{"formula": "adsorbed Mo(PF3)6 on Si-terminated Mo5Si3(110)", "xc": "rev-vdW-DF2", "ΔE_ZPE upon adsorption [eV]": 0.02, "net Bader charge of the adsorbate [e]": -0.11, "change in work function due to adsorption of one adsorbate per 1.68 nm² [eV]": -0.06, "highest harmonic wavenumber of the adsorbate [cm⁻¹]": 912}
{"formula": "adsorbed CH2CCHCCH on Ir(100)", "xc": "rev-vdW-DF2", "ΔE_ZPE upon adsorption [eV]": 0.08, "net Bader charge of the adsorbate [e]": -0.55, "change in work function due to adsorption of one adsorbate per 1.19 nm² [eV]": -0.72, "highest harmonic wavenumber of the adsorbate [cm⁻¹]": 3077}